DFT results

| crystal | symmetry | case | method | result |
|---|---|---|---|---|
| Ge3C2S2 | P3 | +2% biaxial strain in the (0001) plane | AM05 | density of electronic states g(E) within roughly 0.4 eV on either side of the Fermi level 0.172 states/eV per atom |
| W₃C | Pnma | (010) in-plane biaxial strain of -0.8% | PBEsol | density of electronic states g(E) within roughly 0.4 eV on either side of the Fermi level 0.434 states/eV per atom; energy difference ΔE with respect to the unstrained lattice 3.310 meV atom⁻¹; avg. in-plane stress (+ = tension) -5.052 GPa |